{"compound": "monolayer arsenene on CoSi2(110)", "method": "r2SCAN+rVV10", "remark": "the sheet didn't stay whole", "work of separation without relaxation [J/m²]": 1.58, "interfacial spacing [angstrom]": 2.31, "work function Φ of the contact [eV]": 5.07, "shift of the vacuum level caused by the 2D overlayer [eV]": -0.770}
{"compound": "monolayer SnS2 on Zn(0001)", "method": "r2SCAN+rVV10", "work of separation without relaxation [J/m²]": 0.481, "interfacial spacing [angstrom]": 2.91, "work function Φ of the contact [eV]": 4.45, "shift of the vacuum level caused by the 2D overlayer [eV]": 0.631}
{"compound": "1L indium monoselenide contacted by aluminum (111)", "method": "r2SCAN+rVV10", "work of separation without relaxation [J/m²]": 0.343, "interfacial spacing [angstrom]": 3.24, "work function Φ of the contact [eV]": 4.16, "shift of the vacuum level caused by the 2D overlayer [eV]": 0.145}
{"compound": "monolayer WS2 on TiSe2", "method": "r2SCAN+rVV10", "work of separation without relaxation [J/m²]": 0.278, "interfacial spacing [angstrom]": 3.40, "work function Φ of the contact [eV]": 5.52, "shift of the vacuum level caused by the 2D overlayer [eV]": -0.103}
{"compound": "1L α-In2Se3 (tetrahedral indium down) contacted by Nb2CS2", "method": "r2SCAN+rVV10", "work of separation without relaxation [J/m²]": 0.263, "interfacial spacing [angstrom]": 3.33, "work function Φ of the contact [eV]": 5.90, "shift of the vacuum level caused by the 2D overlayer [eV]": 0.743}
{"compound": "1L titanium trisulfide contacted by copper (110)", "method": "r2SCAN+rVV10", "remark": "the sheet didn't stay whole", "work of separation without relaxation [J/m²]": 2.22, "interfacial spacing [angstrom]": 2.23, "work function Φ of the contact [eV]": 4.47, "shift of the vacuum level caused by the 2D overlayer [eV]": 0.787}
{"compound": "monolayer BiOBr on Pb(111)", "method": "r2SCAN+rVV10", "work of separation without relaxation [J/m²]": 0.305, "interfacial spacing [angstrom]": 3.43, "work function Φ of the contact [eV]": 3.80, "shift of the vacuum level caused by the 2D overlayer [eV]": 0.599}
{"compound": "monolayer WSe2 on VN(100)", "method": "r2SCAN+rVV10", "work of separation without relaxation [J/m²]": 0.573, "interfacial spacing [angstrom]": 3.00, "work function Φ of the contact [eV]": 3.79, "shift of the vacuum level caused by the 2D overlayer [eV]": 0.151}
{"compound": "monolayer WSe2 on Ti2CCl2", "method": "r2SCAN+rVV10", "work of separation without relaxation [J/m²]": 0.284, "interfacial spacing [angstrom]": 3.37, "work function Φ of the contact [eV]": 4.62, "shift of the vacuum level caused by the 2D overlayer [eV]": 0.0935}
{"compound": "1L palladium diselenide contacted by iridium oxide (110)", "method": "r2SCAN+rVV10", "work of separation without relaxation [J/m²]": 0.957, "interfacial spacing [angstrom]": 1.74, "work function Φ of the contact [eV]": 6.04, "shift of the vacuum level caused by the 2D overlayer [eV]": -0.959}
{"compound": "1L lead iodide contacted by niobium diselenide", "method": "r2SCAN+rVV10", "work of separation without relaxation [J/m²]": 0.205, "interfacial spacing [angstrom]": 3.54, "work function Φ of the contact [eV]": 5.80, "shift of the vacuum level caused by the 2D overlayer [eV]": -0.163}
{"compound": "1L tin monosulfide contacted by titanium diselenide", "method": "r2SCAN+rVV10", "work of separation without relaxation [J/m²]": 0.341, "interfacial spacing [angstrom]": 3.17, "work function Φ of the contact [eV]": 5.51, "shift of the vacuum level caused by the 2D overlayer [eV]": -0.614}
{"compound": "1L gallium selenide contacted by lead (111)", "method": "r2SCAN+rVV10", "work of separation without relaxation [J/m²]": 0.306, "interfacial spacing [angstrom]": 3.49, "work function Φ of the contact [eV]": 3.82, "shift of the vacuum level caused by the 2D overlayer [eV]": 0.106}
{"compound": "1L MoSi2N4 contacted by palladium ditelluride", "method": "r2SCAN+rVV10", "work of separation without relaxation [J/m²]": 0.275, "interfacial spacing [angstrom]": 3.52, "work function Φ of the contact [eV]": 4.80, "shift of the vacuum level caused by the 2D overlayer [eV]": -0.212}
{"compound": "1L WSSe (Se side down) contacted by molybdenum (110)", "method": "r2SCAN+rVV10", "work of separation without relaxation [J/m²]": 1.38, "interfacial spacing [angstrom]": 2.53, "work function Φ of the contact [eV]": 4.68, "shift of the vacuum level caused by the 2D overlayer [eV]": 0.169}
{"compound": "1L MoSSe (S side down) contacted by ruthenium (10-10)", "method": "r2SCAN+rVV10", "work of separation without relaxation [J/m²]": 1.75, "interfacial spacing [angstrom]": 2.08, "work function Φ of the contact [eV]": 4.84, "shift of the vacuum level caused by the 2D overlayer [eV]": -0.565}
{"compound": "1L tungsten diselenide contacted by palladium ditelluride", "method": "r2SCAN+rVV10", "work of separation without relaxation [J/m²]": 0.286, "interfacial spacing [angstrom]": 3.52, "work function Φ of the contact [eV]": 4.80, "shift of the vacuum level caused by the 2D overlayer [eV]": -0.128}
{"compound": "1L zirconium diselenide contacted by gallium (010)", "method": "r2SCAN+rVV10", "work of separation without relaxation [J/m²]": 0.786, "interfacial spacing [angstrom]": 2.49, "work function Φ of the contact [eV]": 4.78, "shift of the vacuum level caused by the 2D overlayer [eV]": 0.250}
{"compound": "1L α-In2Se3 (octahedral indium down) contacted by silver (111)", "method": "r2SCAN+rVV10", "work of separation without relaxation [J/m²]": 0.911, "interfacial spacing [angstrom]": 2.47, "work function Φ of the contact [eV]": 4.35, "shift of the vacuum level caused by the 2D overlayer [eV]": -0.476}
{"compound": "monolayer ZrS2 on PdTe2", "method": "r2SCAN+rVV10", "work of separation without relaxation [J/m²]": 0.271, "interfacial spacing [angstrom]": 3.31, "work function Φ of the contact [eV]": 4.79, "shift of the vacuum level caused by the 2D overlayer [eV]": 0.555}
{"compound": "1L tin selenide contacted by platinum ditelluride", "method": "r2SCAN+rVV10", "work of separation without relaxation [J/m²]": 0.383, "interfacial spacing [angstrom]": 3.23, "work function Φ of the contact [eV]": 4.39, "shift of the vacuum level caused by the 2D overlayer [eV]": -0.124}
{"compound": "1L molybdenum ditelluride contacted by zirconium silicon sulfide", "method": "r2SCAN+rVV10", "work of separation without relaxation [J/m²]": 0.308, "interfacial spacing [angstrom]": 3.50, "work function Φ of the contact [eV]": 4.82, "shift of the vacuum level caused by the 2D overlayer [eV]": -0.0410}
{"compound": "1L germanium monosulfide contacted by zirconium ditelluride", "method": "r2SCAN+rVV10", "work of separation without relaxation [J/m²]": 0.285, "interfacial spacing [angstrom]": 3.36, "work function Φ of the contact [eV]": 5.01, "shift of the vacuum level caused by the 2D overlayer [eV]": -0.0379}
{"compound": "monolayer MoSi2N4 on NbSe2", "method": "r2SCAN+rVV10", "work of separation without relaxation [J/m²]": 0.305, "interfacial spacing [angstrom]": 3.36, "work function Φ of the contact [eV]": 5.79, "shift of the vacuum level caused by the 2D overlayer [eV]": -0.378}
{"compound": "1L palladium disulfide contacted by lead (111)", "method": "r2SCAN+rVV10", "work of separation without relaxation [J/m²]": 0.457, "interfacial spacing [angstrom]": 2.98, "work function Φ of the contact [eV]": 3.82, "shift of the vacuum level caused by the 2D overlayer [eV]": 0.593}
{"compound": "monolayer SnSe on Ag(100)", "method": "r2SCAN+rVV10", "work of separation without relaxation [J/m²]": 0.891, "interfacial spacing [angstrom]": 2.64, "work function Φ of the contact [eV]": 4.28, "shift of the vacuum level caused by the 2D overlayer [eV]": -0.266}
{"compound": "monolayer ZrS2 on NbS2", "method": "r2SCAN+rVV10", "work of separation without relaxation [J/m²]": 0.259, "interfacial spacing [angstrom]": 3.24, "work function Φ of the contact [eV]": 6.29, "shift of the vacuum level caused by the 2D overlayer [eV]": -0.0967}
{"compound": "1L molybdenum diselenide contacted by CuZn (110)", "method": "r2SCAN+rVV10", "work of separation without relaxation [J/m²]": 0.707, "interfacial spacing [angstrom]": 2.61, "work function Φ of the contact [eV]": 4.82, "shift of the vacuum level caused by the 2D overlayer [eV]": -0.410}
{"compound": "1L antimonene contacted by nickel (100)", "method": "r2SCAN+rVV10", "work of separation without relaxation [J/m²]": 1.90, "interfacial spacing [angstrom]": 2.16, "work function Φ of the contact [eV]": 5.06, "shift of the vacuum level caused by the 2D overlayer [eV]": -0.627}
{"compound": "1L titanium trisulfide contacted by magnesium (10-10)", "method": "r2SCAN+rVV10", "remark": "the sheet didn't stay whole", "work of separation without relaxation [J/m²]": 4.32, "interfacial spacing [angstrom]": 1.22, "work function Φ of the contact [eV]": 3.73, "shift of the vacuum level caused by the 2D overlayer [eV]": 1.08}
{"compound": "1L tin diselenide contacted by osmium (0001)", "method": "r2SCAN+rVV10", "remark": "the sheet didn't stay whole", "work of separation without relaxation [J/m²]": 5.65, "interfacial spacing [angstrom]": 1.88, "work function Φ of the contact [eV]": 5.34, "shift of the vacuum level caused by the 2D overlayer [eV]": -0.120}
{"compound": "1L germanium selenide contacted by iridium (111)", "method": "r2SCAN+rVV10", "work of separation without relaxation [J/m²]": 1.88, "interfacial spacing [angstrom]": 2.43, "work function Φ of the contact [eV]": 5.63, "shift of the vacuum level caused by the 2D overlayer [eV]": -1.25}